Crystal, experiment, Method, Energy of formation [eV/atom]
gamma-In2Se3, In2Se3 (phase not stated): formation enthalpy = -82 kcal/mol (298 K), HSE06+D3, -0.62